Simulation summary

Within DFT (PBEsol), Hf$_5$TaFe$_4$ in P4/mmm is found to have a density of states within about 0.2 eV of the Fermi level of 0.580 states/eV per atom.
Within DFT (PBEsol), Ti$_5$Pd$_6$Al in Immm is found to have a volume of 15 Å³ per atom.
Within DFT (r2SCAN), the Fe$_4$Rh$_5$Cu (101) surface in P4/mmm (thickness t = 11.7 Å) is found to have a density of states within about 0.2 eV of the Fermi level of 0.441 states/eV per atom, a spin polarisation near the Fermi level of -47.58 % and a largest spin moment on one atom of 3.514 μB.
Within hybrid DFT (HSE06), the ThPtIn (10$\bar{1}$0) surface in P$\bar{6}$2m (thickness t = 19.5 Å) is found to have a work function of 3.2 eV.
the La$_6$Ag$_2$Zn (10$\bar{1}$0) surface in P$\bar{3}$m1 (thickness t = 14.1 Å) was studied in hybrid DFT (HSE06), where its work function equals 2.8 eV.
Within r²SCAN+D3(BJ), the point defect $\mathrm{Cd_{Al}}$ in AlSBr in C2/m (substitution level 1/12) is found to have a lattice constant a of 14.00 Å, a lattice constant b of 3.727 Å, a lattice constant c of 6.778 Å, a mean distance from the doped site to its 4 nearest neighbours of 2.567 Å and a change in volume per atom of 0.697 %.
La2Zn3Al6 in P-62m was studied in PET-OMat-S (machine-learned potential), where its bulk modulus equals 70 GPa.
Within DFT (LDA), SrMg2Rh in R3m is found to have a density of states within about 0.2 eV of the Fermi level of 0.488 states/eV per atom and a mean Fermi velocity of 5.092 10⁵ m/s.
Within DFT (PBEsol), the La$_2$NiGa$_6$ (110) surface in Fm$\bar{3}$m (thickness t = 12.5 Å) is found to have a work function of 4.0 eV.
Within DFT (r2SCAN), Hf substituting for Ca in Ca6Ag16N in Im-3m (1 in 12) is found to have a density of states within about 0.4 eV of the Fermi level of 0.391 states/eV per atom.
The point defect $\mathrm{Ag_{Mg}}$ in geikielite (magnesium titanium trioxide) in R$\bar{3}$ (substitution level 1/8) was studied in DFT (r2SCAN), where its substitution energy equals 6.9 eV.
Within r²SCAN+SOC, AgAl$_8$ in I4/mmm is found to have a volume of 16 Å³ per atom.
Within SCAN+rVV10, the point defect $\mathrm{Sr_{Sc}}$ (site 1 of 3) in Sc$_3$GaAl$_4$N$_8$ in Cm (substitution level 1/6) (remark: doubtful: it includes the strain energy of another functional's geometry) is found to have a substitution energy of 5.1 eV.
Within DFT (r2SCAN), MgScNiCu in F$\bar{4}$3m is found to have a volume of 15 Å³ per atom.
A nanosheet of SiAsS in P$\bar{1}$ (2L) was studied in r²SCAN+D3(BJ), where its mean electron effective mass equals 0.35 electron masses.
The point defect $\mathrm{Ge_{As}}$ (next to 4 In) in In$_3$Ga$_2$As$_2$Sb$_3$ in C2 (substitution level 1/6) was studied in SCAN+rVV10, where its calculated gap between filled and empty levels equals 0.000 eV.
Within DFT (r2SCAN), the SnGe$_2$ (100) surface in I$\bar{4}$m2 (4.2 Å thick hydrogen-passivated film) is found to have a surface energy relative to the bulk and H2 molecules of 0.366 J/m².
The point defect $\mathrm{Sb_{Ti}}$ (q = 0) (next to 4 In, 2 Sb and 6 Ti) in Ti$_5$In$_2$Sb in I4/mmm (calculated in a cell of 32 atoms) was studied in DFT (r2SCAN), where its density of states within about 0.4 eV of the Fermi level equals 0.740 states/eV per atom.
the Hf$_2$Ir (100) surface in I4/mmm (thickness t = 6.5 Å) was studied in DFT (r2SCAN), where its mean distance to the nearest neighbour equals 2.640 Å, its distance between the film's outermost nuclei equals 4.848 Å and its shortest distance between two atoms equals 2.610 Å.
Within r²SCAN+rVV10, the (100) surface plane of LuScO$_3$ (lutetium scandium oxide) in Pnma (thickness t = 11.3 Å) is found to have a surface energy of 1.7 J/m².
Within rev-vdW-DF2, the point defect $\mathrm{Vac_{In}}$ (q = 0) (site 4 of 8) in Au$_5$In$_8$Sb$_2$ in Cm (calculated in a cell of 45 atoms) (remark: doubtful) is found to have a density of states within about 0.4 eV of the Fermi level of 0.343 states/eV per atom.
Within MACE-MPA-0 (machine-learned potential), Pu$_2$Pt in Pnma (remark: without LO-TO splitting) is found to have a highest zone-center phonon frequency of 103 cm⁻¹.
Within DFT (r2SCAN), the Y$_4$AgIn (110) surface in P4/mmm (thickness t = 7.5 Å) is found to have a mean distance to the nearest neighbour of 3.120 Å, a distance between the film's outermost nuclei of 5.157 Å and a shortest distance between two atoms of 3.009 Å.
The point defect $\mathrm{H_{i}}$ (q = 0) in Mn$_2$NiGe in P4/mmm (calculated in a cell of 32 atoms) was studied in DFT (LDA), where its density of states within about 0.4 eV of the Fermi level equals 0.863 states/eV per atom, its spin polarisation near the Fermi level equals -37.68 %, its net spin moment of the cell equals 48.6 μB and its largest spin moment on one atom equals 3.171 μB.